Q: What does DFT-PBE give for ordered NiCuAl0.5In1.5 (I4mm, no. 107)?
A: The ρ_calc is 8.196 g/cm3, the mean NN distance is 2.657 Å, the lattice parameter a is 4.441 Å, the unit-cell parameter c is 12.65 Å, the average distance from Al to its 14 nearest neighbors is 2.855 Å and the average distance from In to its 14 nearest neighbors is 2.927 Å.

Task: estimate the revPBE result for NiIrGe2(100) surface (Pmn2_1, no. 31) (t_film = 3.6 Å) (remark: doubtful: it includes the strain energy of another functional's geometry).
Answer: specific surface energy 1.20 J m-2

Task: estimate the HSE06@PBE result for a sheet of ordered Cd0.5Zn0.5Cl2 (C2/m, no. 12) (layer number N = 1).
Answer: VBM depth below vacuum 8.81 eV

Task: estimate the revTPSS result for a sheet of SiP.
Answer: electron affinity 3.91 eV

Q: What does PET-OMAD-S (machine-learned potential) give for a neutral Sn vacancy (V(Sn)) (4-fold site) in ordered SnSi1.5Ge1.5C (Cm, no. 8) (relative to the pure elements, supercell of 30 atoms)?
A: The defect formation enthalpy ΔHf is -0.84 eV.

Task: estimate the DFT-PBE result for ordered Ga0.8Al0.2P0.4As0.6 (R3m, no. 160).
Answer: electron effective mass 0.11 m₀

Q: What does PET-OMat-S+D3(BJ) (machine-learned potential) give for Zn6P3Br2Cl (P31m)?
A: The Hill-averaged shear modulus GH is 13.98 GPa, the Young's modulus (Voigt–Reuss–Hill average) is 37.04 GPa, the frequency of the highest optical mode at Γ in the computed cell is 402.4 1/cm, the Zn2PBr–Zn2PCl mixing energy (P3m1 endmembers as reference) is -0.596 meV atom⁻¹ and the νH is 0.325.

Task: estimate the DFT-PBEsol result for ScKRbCsH6 (F-43m, no. 216).
Answer: theoretical E_gap 2.72 eV